First-principles data

NbPtS₂Se₂ [P3̄m1] | HSE06+D3(BJ) (remark: without LO-TO splitting) | highest phonon wavenumber at q = 0 (without LO–TO splitting): 397 cm⁻¹
NbPtAl₂ [P4/mmm], +1.5% uniaxial deformation along [001] | SCAN (remark: doubtful: it relaxed to a cell whose proportions differ from the given one's by over 8%) | D(E) averaged from about 0.2 eV below to about 0.2 eV above EF: 0.425 states/eV per atom | avg. Fermi velocity vF: 5.218 10⁵ m/s | strain energy: 1.327 meV atom⁻¹ | σ (uniaxial, tension positive): 1.786 GPa
In3AlPSb3 [P3m1], on the lattice of In3AlPAs3 | optB86b-vdW | D(E) averaged from about 0.2 eV below to about 0.2 eV above EF: 0.111 states/eV per atom
SnGeO4 [I-4m2], at 15 GPa | DFT (PBEsol) (remark: without LO-TO splitting) | highest phonon wavenumber at q = 0 (without LO–TO splitting): 875 cm⁻¹
Cs₂SrZn₂Se₄ [C2/m] | DFT (PBEsol) | conduction-band effective mass: 0.22 m_e
Ag₃NO₃S [R3c] | HSE06 hybrid DFT | ΔHf: -0.4 eV/atom
ordered PbCdS₁.₅Se₀.₅ [R3̄m] | PET-MAD-S 1.6 (machine-learned potential) | elastic constant C44: 33.58 GPa | Poisson's ratio (Voigt–Reuss–Hill average): 0.314 | polycrystalline longitudinal sound velocity: 3.757 km s⁻¹ | isotropic aggregate VS: 1.958 km s⁻¹ | Debye temperature (elastic): 226.6 K
NaTlSe₂ [P6̄m2] | DFT (PBEsol) | elastic constant C44: 13.76 GPa | Poisson's ratio (Voigt–Reuss–Hill average): 0.341 | polycrystalline longitudinal sound velocity: 2.669 km s⁻¹ | isotropic aggregate VS: 1.311 km s⁻¹ | Debye temperature (elastic): 144.6 K